Cd4SeS3 (Pmn21), In on Cd's site, site 4b at 0.24 0.66 0.98 by r2SCAN+rVV10 with HSE06 band edges → (+/0) donor level above the valence band 2.02 eV, donor ionization energy (+/0) 0.03 eV
tetragonal ordered Ba₀.₇₅Sr₀.₂₅S(110) slab (#123), Ba₃SrS₄ termination above Ba₃SrS₄ by r2SCAN+rVV10 → outward relaxation of surface Ba atoms relative to the slab center 0.01 Å, outward relaxation of surface Sr atoms relative to the slab center -0.30 Å
cubic ordered In₀.₇₅Ga₀.₂₅P (#215), one gallium and one indium atom with their lattice sites swapped, charge: 0 by r2SCAN meta-GGA → site-exchange energy for two neighboring atoms -0.06 eV
NaCaSiO3(OH) (P21), N on O's site, site 2a at 0.29 0.69 0.29 by HSE06 hybrid DFT (remark: further charges may be stable) → (2+/+) double donor level above the valence band 0.94 eV, (2+/+) double donor level below the conduction band 5.36 eV, (+/-) transition level above the valence band 2.30 eV, (+/-) transition level below the conduction band 3.99 eV